Computed values

CaCu2Sn (space group R-3m), on the lattice of CaPd2Sn | LDA | density of states within about 0.2 eV of the Fermi energy 0.243 states/eV per atom
AuAl (space group P213) | r2SCAN | density of states within about 0.2 eV of the Fermi energy 0.170 states/eV per atom
La2AgAu (space group R-3m) | HSE06 | density of states within about 0.2 eV of the Fermi energy 1.014 states/eV per atom | average Fermi velocity 2.981 10⁵ m/s | elastic stiffness c11 48.12 GPa | elastic stiffness c12 37.24 GPa | elastic stiffness c13 43.44 GPa | elastic stiffness c33 67.89 GPa
Ba2AuIn3 (space group Cm), -1.5% biaxial strain in the (001) plane | r2SCAN | density of states within about 0.2 eV of the Fermi energy 0.628 states/eV per atom | E_strained − E_unstrained 3.124 meV atom⁻¹ | average in-plane stress (σxx + σyy)/2 (tensile > 0) -1.112 GPa
ZrIr2Zn (space group P4/mmm), +0.75% biaxial strain in the (110) plane | vdW-DF3-opt1 | density of states within about 0.2 eV of the Fermi energy 0.231 states/eV per atom | average Fermi velocity 5.778 10⁵ m/s | E_strained − E_unstrained 2.144 meV atom⁻¹ | average in-plane stress (σxx + σyy)/2 (tensile > 0) 3.091 GPa
FeRh3Al2 (space group P4/mmm) | HSE06 | density of states within about 0.2 eV of the Fermi energy 0.253 states/eV per atom | spin polarization near EF -35.28 % | polycrystalline shear modulus in the Voigt-Reuss-Hill approximation 97.73 GPa | Young's modulus E in the Hill approximation 254.7 GPa | elastic stiffness c11 301.1 GPa | elastic stiffness c12 174.4 GPa
Zr3SSeTe4 (space group P3m1), +2% biaxial strain in the (0001) plane | PBEsol | density of states within about 0.2 eV of the Fermi energy 0.168 states/eV per atom
hexagonal Pd2Ge, -2% biaxial strain in the (0001) plane | LAK | density of states within about 0.2 eV of the Fermi energy 0.230 states/eV per atom | E_strained − E_unstrained 5.070 meV atom⁻¹ | average in-plane stress (σxx + σyy)/2 (tensile > 0) -2.469 GPa
Hf3GeSn2 (space group P3m1), on the lattice of Pb3GeSn2 | PBEsol (remark: doubtful: a control may not isolate what it is meant to, or may not be quite as described) | density of states within about 0.2 eV of the Fermi energy 1.117 states/eV per atom
MgMnPt4Au2N2 (space group I4/mmm) | OFR2 (remark: not the ground state) | density of states within about 0.2 eV of the Fermi energy 0.372 states/eV per atom | spin polarization near EF -2.86 % | maximum atom-resolved spin moment 3.457 μB
TiNbGe (space group I4/mmm) | optB88-vdW | density of states within about 0.2 eV of the Fermi energy 0.600 states/eV per atom | relative energy E_rel (reference: P-62m structure) 34.31 meV atom⁻¹
NbPd2 (space group Immm), -3% biaxial strain in the (100) plane, other dimensions held | PBEsol | density of states within about 0.2 eV of the Fermi energy 0.577 states/eV per atom | average Fermi velocity 5.604 10⁵ m/s | E_strained − E_unstrained 49.73 meV atom⁻¹ | average in-plane stress (σxx + σyy)/2 (tensile > 0) -18.76 GPa
ordered Mg0.25Cd0.25Zn0.5 (space group I-4m2) | HSE06 | density of states within about 0.2 eV of the Fermi energy 0.276 states/eV per atom | average Fermi velocity 13.44 10⁵ m/s
Ti2PdNi3Al2 (space group P-4m2) | HSEsol+SOC | density of states within about 0.2 eV of the Fermi energy 0.573 states/eV per atom
SrAuZn2Sn (space group I4mm) | LDA | density of states within about 0.2 eV of the Fermi energy 0.373 states/eV per atom
Pd2ZnAl (space group P4/mmm), on the lattice of Pd2AuAl | PBEsol | density of states within about 0.2 eV of the Fermi energy 0.405 states/eV per atom | average Fermi velocity 6.949 10⁵ m/s | direction-averaged Drude plasma frequency 6.841 eV | bare in-plane plasma frequency ωp,ab 5.835 eV | c-axis Drude plasma frequency 8.504 eV | ⟨ρλ⟩ (orientational average) 9.820 10⁻¹⁶ Ω m²
K2AuBr2Cl2 (space group Cmmm), -1.5% biaxial strain in the (001) plane | HISS+SOC | density of states within about 0.2 eV of the Fermi energy 0.406 states/eV per atom | E_strained − E_unstrained 1.248 meV atom⁻¹ | average in-plane stress (σxx + σyy)/2 (tensile > 0) -0.486 GPa
RbRaF6 (space group Pm-3), +2% uniaxial strain along [001], other dimensions held | r2SCAN | density of states within about 0.2 eV of the Fermi energy 1.408 states/eV per atom | E_strained − E_unstrained 1.159 meV atom⁻¹ | longitudinal stress in uniaxial tension (+) or compression (−) 0.844 GPa
IrGe2 (space group I4/mcm) | r2SCAN | density of states within about 0.2 eV of the Fermi energy 0.325 states/eV per atom | relative energy E_rel (reference: Fm-3m structure) 102.2 meV atom⁻¹
AgBS2 (space group C2/m), on the lattice of AgBSe2 | PBEsol | density of states within about 0.2 eV of the Fermi energy 0.413 states/eV per atom
Si2CGe (space group P63mc), -1.5% biaxial strain in the (0001) plane | HSE06 | density of states within about 0.2 eV of the Fermi energy 0.143 states/eV per atom
YTi2N3 (space group I4/mmm) | PBEsol | density of states within about 0.2 eV of the Fermi energy 0.400 states/eV per atom
ScPdAg (space group I4mm), on the lattice of ScAuAg | rev-vdW-DF2 | density of states within about 0.2 eV of the Fermi energy 0.612 states/eV per atom | average Fermi velocity 4.147 10⁵ m/s
Ti4NiPd (space group Cmmm) | OFR2 | density of states within about 0.2 eV of the Fermi energy 0.658 states/eV per atom